ωB97X-D3(BJ) run on gas-phase reaction CH3CH2SH + cyclo[OSiH2OSiH2] → CH3CH2SSiH2OSiH2OH, second reactant: a molecular model of a siloxane ring of two Si; surface modeled: silica finished: H–S interatomic distance for the bond that reacts in the first reactant = 1.34 Å, Mayer bond order of the reacting H-S bond in the first reactant = 0.97, r(Si-O) for the reacting bond of reactant 2 = 1.68 Å, Mayer bond order of the reacting Si-O bond in the second reactant = 1.06, Hirshfeld charge of the reacting Si atom in the second reactant = 0.5 e
ωB97X-D3(BJ) run on the transition state of the gas-phase reaction CH3CH2SH + Si(OCH3)(OSiH3)3 → CH3OH + Si(OSiH3)3(SCH2CH3), singlet path; second reactant: a molecular model of a methoxy group; surface modeled: silica finished: interatomic distance R(H-S) of the cleaving bond = 1.71 Å, MBO of the breaking H–S bond = 0.47, interatomic distance R(Si-O) of the cleaving bond = 1.77 Å, MBO of the breaking Si–O bond = 0.83, length of the forming H–O bond = 1.13 Å, MBO(H···O) for the bond being formed = 0.49
r2SCAN run on Al (aluminium) (space group Fm-3m), interstitial hydrogen paired with off-centre substitutional sulfur on the aluminum site, periodic simulation cell of 108 sites finished: H–S separation in the most stable configuration found = 2.52 Å
ωB97X-D3(BJ) run on gas-phase reaction CH3CH2SH + Si(OCH3)(OSiH3)3 → CH3OH + Si(OSiH3)3(SCH2CH3), second reactant: a molecular model of a methoxy group; surface modeled: silica finished: H–S interatomic distance for the bond that reacts in the first reactant = 1.34 Å, Mayer bond order of the reacting H-S bond in the first reactant = 0.97, r(Si-O) for the reacting bond of reactant 2 = 1.62 Å, Mayer bond order of the reacting Si-O bond in the second reactant = 1.24, Hirshfeld charge of the reacting Si atom in the second reactant = 0.6 e
ωB97X-D3(BJ) run on post-reaction complex in the gas-phase reaction of CH3CH2SH with Si(OCH3)(OSiH3)3 to give CH3OH and Si(OSiH3)3(SCH2CH3), singlet; second reactant: a molecular model of a methoxy group; surface modeled: silica finished: r(H–S) of the scissile bond = 2.45 Å, bond order (Mayer) of the H–S bond broken on going from reactants to products = 0.07, r(Si–O) of the scissile bond = 3.11 Å, bond order (Mayer) of the Si–O bond broken on going from reactants to products = 0.03, distance between the H and O atoms that become bonded in the reaction = 0.97 Å, Mayer bond order of the new H–O bond made by the reaction = 0.93